First-principles data

We ran r2SCAN on C in an interstitial site at the (101) twin boundary of MnP-structured NiSi (one solute per 1.01 nm² of boundary area) (remark: not checked against measurements; the fracture surfaces are metastable) and found that its change in Griffith work of interfacial separation per solute atom (Rice-Wang, negative if embrittling), solute at the energetically preferred site on either fracture surface is -0.94 eV, its change in the Griffith work of interfacial separation due to the solute (most stable site on either fracture surface) is -0.15 J m-2 and its solute segregation energy to the free surface of NiSi, interstitial bulk reference, most favourable site on either fracture surface (negative favours segregation) is -2.29 eV.
We ran RPBE on the As_Si substitutional defect at the coincidence-site-lattice interface of Si-terminated CoSi₂(111) and Ru(0001) (areal solute density 1/0.86 nm⁻², commensurate 7:13 surface cells, θ = 5.2°, ε(Ru) = 2%, 2%) (remark: the same calculation in r2SCAN missed its lab check; an idealized interface, with no sites tried inside the Ru; the conductor would break within itself first) and found that its Rice-Wang change in work of separation per solute atom, solute on the CoSi₂ fracture surface (negative if embrittling) is -1.18 eV.
When Al substitution for Ti at the (131) TB of C54 TiSi₂ (area per solute 0.73 nm², axis convention a < b < c) is calculated with RPBE (remark: not checked against measurements), the ΔW_sep per solute atom (Rice-Wang), as-cleaved solute site, negative for embrittlement is -0.35 eV.
When Cu-for-Mo substitution at the (211) twin boundary in C11b MoSi₂ (one solute per 0.85 nm² of boundary area) is calculated with r2SCAN (remark: not checked against measurements), the change in Griffith work of interfacial separation per solute atom (Rice-Wang, negative if embrittling), solute at the energetically preferred site on either fracture surface is -1.81 eV, the change in the Griffith work of interfacial separation due to the solute (most stable site on either fracture surface) is -0.34 J m-2 and the solute segregation energy to the free surface of MoSi₂, substitutional bulk reference, most favourable site on either fracture surface (negative favours segregation) is -2.86 eV.
We ran r2SCAN on P substituting for Sc at the Σ3 (112)[11̄0] symmetric tilt grain boundary in L1_2 Al₃Sc (one solute per 1.64 nm² of boundary area) (remark: not checked against measurements; the host has moments that may be an artifact; the cut leaves faces that lie above the crystal's plain ones) and found that its change in Griffith work of interfacial separation per solute atom (Rice-Wang, negative if embrittling), solute at the energetically preferred site on either fracture surface is -1.38 eV, its change in the Griffith work of interfacial separation due to the solute (most stable site on either fracture surface) is -0.14 J m-2 and its solute segregation energy to the free surface of Al₃Sc, substitutional bulk reference, most favourable site on either fracture surface (negative favours segregation) is -3.43 eV.
When H at the coincidence interface of Ir(111) with TiN(001) (one solute atom per 1.02 nm², matched at 16:11 surface cells, rotated by 4.3°, TiN strained by 3.6% and 0.3%) is calculated with r2SCAN (remark: this method missed its lab check; an idealized interface, with no sites tried inside the TiN), the Rice-Wang change in work of separation per solute atom, solute on the TiN fracture surface (negative if embrittling) is 0.01 eV and the shift in the work of separation per unit interface area due to segregation, for cleavage leaving the solute on TiN is 0.00 J m-2.
We ran PBEsol on Mn at the coincidence interface of Mo(001) with TiN(001) (one solute atom per 0.79 nm², matched at 8:9 surface cells, rotated by 45°, TiN strained by -0.7% and -0.7%) (remark: the same calculation in r2SCAN missed its lab check; an idealized interface, with no sites tried inside the TiN) and found that its Rice-Wang change in work of separation per solute atom, solute on the TiN fracture surface (negative if embrittling) is 3.78 eV.
We ran PBEsol on Bi at the fcc Au Σ9 (221)[11̄0] symmetric tilt GB (one solute per 0.77 nm² of boundary area) (remark: only its sign in r2SCAN was checked against measurements) and found that its ΔW_sep per solute atom (Rice-Wang), as-cleaved solute site, negative for embrittlement is -0.47 eV.
When interstitial N at the coincidence interface of NiAl(110) with bcc Ta(110) (areal solute density 1/0.70 nm⁻², commensurate 2:3 surface cells, θ = 0°, ε(Ta) = 0.1%, 0.1%) is calculated with PBEsol (remark: the same calculation in r2SCAN missed its lab check; an idealized interface, with no sites tried inside the Ta; the conductor would break within itself first), the Rice-Wang change in work of separation per solute atom, solute on the NiAl fracture surface (negative if embrittling) is 2.28 eV.
We ran RPBE on Re segregant at the coincidence interface between Cu(111) and β-Si₃N₄(0001) (area per solute 0.50 nm², supercell with 9:1 surface cells, rotation angle 0°, in-plane strains in Si₃N₄ of -0.3% and -0.3%) (remark: the same calculation in r2SCAN missed its lab check; an idealized interface, with no sites tried inside the Si3N4; the conductor would break within itself first; the fracture surfaces are metastable) and found that its solute-induced change in the work of separation per solute atom in the Rice-Wang model, solute on the Cu side after fracture (negative = embrittling) is 0.57 eV.
We ran r2SCAN on Co at the Cu(111)/3C-SiC(111) coincidence interface with Si-terminated SiC (area per solute 0.72 nm², supercell with 13:9 surface cells, rotation angle 13.9°, in-plane strains in SiC of -1.4% and -1.4%) (remark: this method missed its lab check; an idealized interface, with no sites tried inside the SiC; the conductor would break within itself first; includes a transfer of charge that parted faces wouldn't have) and found that its Rice-Wang change in work of separation per solute atom, solute on the SiC fracture surface (negative if embrittling) is 0.24 eV and its shift in the work of separation per unit interface area due to segregation, for cleavage leaving the solute on SiC is 0.05 J m-2.
We ran PBEsol on Si-site S at the coincidence heterointerface of CoSi₂(111) (Si termination) with TaN(0001) (WC prototype, Ta termination) (area per solute 0.86 nm², supercell with 7:12 surface cells, rotation angle 10.9°, in-plane strains in TaN of -2.2% and -2.2%) (remark: the same calculation in r2SCAN missed its lab check; an idealized interface, with no sites tried inside the TaN; the conductor would break within itself first) and found that its Rice-Wang change in work of separation per solute atom, solute on the CoSi₂ fracture surface (negative if embrittling) is -0.82 eV.
When oxygen atom occupying an interstitial hole at the Σ3 (112)[11̄0] symmetric tilt CSL boundary in CsCl-structure RuAl (one solute per 0.87 nm² of boundary area) is calculated with RPBE (remark: not checked against measurements), the ΔW_sep per solute atom (Rice-Wang), as-cleaved solute site, negative for embrittlement is -2.16 eV.
When W at the Σ7 (21-30)[0001] symmetric tilt grain boundary in hcp Ru (one solute atom per 0.61 nm²) is calculated with RPBE (remark: only its sign in r2SCAN was checked against measurements; the host has moments that may be an artifact), the ΔW_sep per solute atom (Rice-Wang), as-cleaved solute site, negative for embrittlement is 0.46 eV.
We ran r2SCAN on S-doped Σ3 (111)[11̄0] symmetric tilt grain boundary of fcc Cu (one solute per 0.66 nm² of boundary area) (remark: only its sign was checked against measurements) and found that its change in Griffith work of interfacial separation per solute atom (Rice-Wang, negative if embrittling), solute at the energetically preferred site on either fracture surface is -2.20 eV and its change in the Griffith work of interfacial separation due to the solute (most stable site on either fracture surface) is -0.53 J m-2.
We ran PBEsol on C at the Σ7 symmetric tilt GB with (321) boundary plane and [1̄11] rotation axis in fcc Rh (one solute per 0.81 nm² of boundary area) (remark: only its sign in r2SCAN was checked against measurements) and found that its change in Griffith work of interfacial separation per solute atom (Rice-Wang, negative if embrittling), solute at the energetically preferred site on either fracture surface is -0.69 eV.
We ran RPBE on Cu_Sc substitutional defect at the coincidence-site interface of Al₃Sc(111) and TiN(111), the latter N-terminated (area per solute 0.87 nm², supercell with 1:4 surface cells, rotation angle 0°, in-plane strains in TiN of -3.4% and -3.4%) (remark: the same calculation in r2SCAN missed its lab check; an idealized interface, with no sites tried inside the TiN; the conductor would break within itself first) and found that its Rice-Wang change in work of separation per solute atom, solute on the Al₃Sc fracture surface (negative if embrittling) is 0.05 eV.
When Mg at the Cu(111)/TaN(0001) coincidence interface with N-terminated WC-type TaN (area per solute 0.66 nm², supercell with 4:3 surface cells, rotation angle 30°, in-plane strains in TaN of -0.6% and -0.6%) is calculated with r2SCAN (remark: this method missed its lab check; an idealized interface, with no sites tried inside the TaN; the fracture surfaces are metastable), the solute-induced change in the work of separation per solute atom in the Rice-Wang model, solute on the Cu side after fracture (negative = embrittling) is 0.55 eV and the change in ideal work of separation per area, solute remaining on the Cu surface is 0.13 J m-2.
We ran r2SCAN on H at the Ru(0001)/TiN(111) coincidence interface with Ti-terminated TiN (area per solute 1.01 nm², supercell with 16:13 surface cells, rotation angle 13.9°, in-plane strains in TiN of 0.3% and 0.3%) (remark: this method missed its lab check; an idealized interface, with no sites tried inside the TiN; the conductor would break within itself first) and found that its Rice-Wang change in work of separation per solute atom, solute on the TiN fracture surface (negative if embrittling) is -1.13 eV and its shift in the work of separation per unit interface area due to segregation, for cleavage leaving the solute on TiN is -0.18 J m-2.
We ran PBEsol on interstitial H at the coincidence interface of B20 CoSi(001) with N-terminated TiN(111) (one solute atom per 1.15 nm², matched at 6:15 surface cells, rotated by 0°, TiN strained by 1.5% and -2.4%) (remark: the same calculation in r2SCAN missed its lab check; an idealized interface, with no sites tried inside the TiN; the interface was relaxed in a higher electronic state) and found that its Rice-Wang change in work of separation per solute atom, solute on the CoSi fracture surface (negative if embrittling) is -0.16 eV.
We ran PBEsol on interstitial B at the coincidence interface of RhAl(110) with O-terminated α-quartz SiO2(0001) (one solute atom per 1.25 nm², matched at 10:6 surface cells, rotated by 0°, SiO2 strained by 0.9% and -1.1%) (remark: the same calculation in r2SCAN missed its lab check; an idealized interface, with no sites tried inside the SiO2; the partner has distorted; a lower structure may exist; the conductor would break within itself first; the fracture surfaces are metastable; the bare oxygen-rich face may have a lower form) and found that its Rice-Wang change in work of separation per solute atom, solute on the RhAl fracture surface (negative if embrittling) is 0.02 eV.
We ran RPBE on Ag at the Cu(111)/N-terminated wurtzite AlN(0001̄) coincidence interface (area per solute 0.72 nm², supercell with 13:9 surface cells, rotation angle 13.9°, in-plane strains in AlN of -2.2% and -2.2%) (remark: the same calculation in r2SCAN missed its lab check; an idealized interface, with no sites tried inside the AlN; the fracture surfaces are metastable; the conductor would break within itself first; includes a transfer of charge that parted faces wouldn't have) and found that its Rice-Wang change in work of separation per solute atom, solute on the AlN fracture surface (negative if embrittling) is -0.48 eV.
When F at the coincidence interface of W(001) with TiN(001) (one solute atom per 0.80 nm², matched at 8:9 surface cells, rotated by 45°, TiN strained by -0.2% and -0.2%) is calculated with RPBE (remark: the same calculation in r2SCAN missed its lab check; an idealized interface, with no sites tried inside the TiN), the solute-induced change in the work of separation per solute atom in the Rice-Wang model, solute on the W side after fracture (negative = embrittling) is -2.32 eV.
When interstitial N at the coincidence interface of Si-terminated NiSi2(111) with Si-terminated 3C-SiC(111) (one solute atom per 1.13 nm², matched at 9:13 surface cells, rotated by 13.9°, SiC strained by 2.9% and 2.9%) is calculated with RPBE (remark: the same calculation in r2SCAN missed its lab check; an idealized interface, with no sites tried inside the SiC; the conductor would break within itself first), the Rice-Wang change in work of separation per solute atom, solute on the NiSi₂ fracture surface (negative if embrittling) is 0.80 eV.